{"formula": "Na₃TlI₄", "sg": "I4/mmm", "xc": "DFT-HSE06", "computed band gap [eV]": 2.97}
{"formula": "cubic CeP₂O₇", "xc": "DFT-HSE06", "computed band gap [eV]": 3.43}
{"formula": "Ag3Se4Cl", "sg": "R3m", "xc": "r2SCAN+rVV10", "computed band gap [eV]": 0.74}
{"formula": "zirconium(IV) silicate", "sg": "I4₁/amd", "xc": "DFT-HSE06", "computed band gap [eV]": 6.49, "measured": "band gap = 6.5 eV (body-centred tetragonal, approximate experimental value)"}